Calculated properties

amorphous Y0.71Si0.29O1.645 by r²SCAN+rVV10 (remark: a learned potential made the glass; this method failed its lab check; its conductivities tend to be low) => Allen–Feldman thermal conductivity κ_AF at 300 K 0.816 W/(m·K), thermal diffusivity α at 300 K 0.362 mm²/s
amorphous Ga0.12Sb0.38Se0.5 by r²SCAN with HSE06's shift (remark: a learned potential made the glass) => RI at 1550 nm 3.521
amorphous Si–C–N (33 at.% Si, 50 at.% C and 17 at.% N, ρ = 2.460 g/cm³) by r²SCAN+rVV10 (remark: a learned potential made the glass) => harmonic lattice specific heat C_V at 100 K 0.181 J g⁻¹ K⁻¹, harmonic lattice specific heat C_V at 150 K 0.351 J g⁻¹ K⁻¹, harmonic lattice specific heat C_V at 200 K 0.511 J g⁻¹ K⁻¹, harmonic lattice specific heat C_V at 250 K 0.651 J g⁻¹ K⁻¹, harmonic lattice specific heat C_V at 300 K 0.768 J g⁻¹ K⁻¹, harmonic lattice specific heat C_V at 400 K 0.946 J g⁻¹ K⁻¹
amorphous Ta–O (28.6 at.% Ta and 71.4 at.% O), Os_{Ta}, mean of the individual site values by HSE (remark: this method failed its lab check; a learned potential made the glass) => E(2−/3−) - E_VBM 4.29 eV, E_CBM - E(2−/3−) 0.60 eV
amorphous Ga0.25Ge0.4Se0.35 by r²SCAN+rVV10 (remark: a learned potential made the glass) => ρ 5.034 g/cm3, elastic modulus 60.351 GPa, ⟨CN⟩ 3.547, average bond length 2.470 Å, formation energy per atom -0.221 eV per atom
amorphous hafnium silicon zirconium oxynitride (Si/(Hf+Si+Zr) = 0.31, Zr/(Hf+Si+Zr) = 0.22, N/(N+O) = 0.33) by r²SCAN+rVV10 (remark: a learned potential made the glass) => optical relative permittivity ε_opt 4.73, static relative permittivity 18.3
amorphous C90Si10 at 3.299 g/cm³ by r²SCAN+rVV10 (remark: a learned potential made the glass; the glass is under strong stress) => harmonic lattice specific heat C_V at 100 K 0.0745 J g⁻¹ K⁻¹, harmonic lattice specific heat C_V at 150 K 0.189 J g⁻¹ K⁻¹, harmonic lattice specific heat C_V at 200 K 0.333 J g⁻¹ K⁻¹, harmonic lattice specific heat C_V at 250 K 0.490 J g⁻¹ K⁻¹, harmonic lattice specific heat C_V at 300 K 0.646 J g⁻¹ K⁻¹, harmonic lattice specific heat C_V at 400 K 0.922 J g⁻¹ K⁻¹
amorphous Si0.58Sr0.35Ba0.07O1.58 by r²SCAN+rVV10 (remark: a learned potential made the glass) => site-averaged Ba Born charge 2.59 e, site-averaged O Born charge -1.76 e, site-averaged Si Born charge 3.01 e, site-averaged Sr Born charge 2.41 e